Formula  Case  Theory  Remark  Result
[WO$_{2}$F$_{3}$(OH)]²⁻ dissolved in water  singlet octahedral complex  ωB97M-V/SMD//B3LYP-D4 with 12 explicit outer waters  -  total IAO charge of the explicit outer hydration shell -0.34 e
triply charged cation [Sc(H$_{2}$O)$_{7}$]³⁺ in water  capped octahedral, singlet  ωB97M-V/SMD//B3LYP-D4 with no outer waters  -  IAO charge on Sc 1.55 e; average intrinsic atomic orbital (IAO) charge per coordinated water molecule 0.21 e; partial charge on the most positive H atom from intrinsic atomic orbital analysis 0.447 e
InF$_{3}$(01$\bar{1}$2) surface  ligand transfer F* + Si(CH3)4 → CH3* + SiF(CH3)3, which hands CH3 to a top In atom (originally bonded to 6 F), lateral cell area of 1.17 nm²  transition-state theory on r2SCAN+rVV10  this method missed its lab check on barriers; a lower path may exist  log10(k/s⁻¹) from the adsorbed state at 150 °C 2.3; log10(k/s⁻¹) from the adsorbed state at 250 °C 4.3; log10(k/s⁻¹) from the adsorbed state at 350 °C 5.6
decomposition of surface-bound CH$_{3}$OH to surface-bound CH$_{2}$OH and hydrogen adatom on Ru(10$\bar{1}$1)  -  rev-vdW-DF2  not checked against measurements  Δ$_{r}$E for separately adsorbed species -0.46 eV